Computed values

Calculations on Ba2IrZnO6 (Fm-3m) (+1% biaxial strain in the (001) plane) with PET-OMat-S (machine-learned potential) (remark: not the ground state) yield a lowest zone-center optical phonon frequency (negative if imaginary) of 84.82 cm⁻¹.
With rVV10, we obtain for RuNO2F6 (Cmmm) (at p = 6 GPa) (remark: doubtful: it relaxed to a cell whose proportions differ from the given one's by over 8%) a lowest zone-center optical phonon frequency (negative if imaginary) of -52.24 cm⁻¹.
Calculations on AgIn2SbTe2 (I-4m2) with PET-OMAD-S (machine-learned potential) yield a lowest zone-center optical phonon frequency (negative if imaginary) of 34.73 cm⁻¹.
Calculations on LaH2I (P-3m1) ([11-20]–[0001] shear strain: +5.4%) with r2SCAN+D3(BJ) yield a lowest zone-center optical phonon frequency (negative if imaginary) of 32.00 cm⁻¹.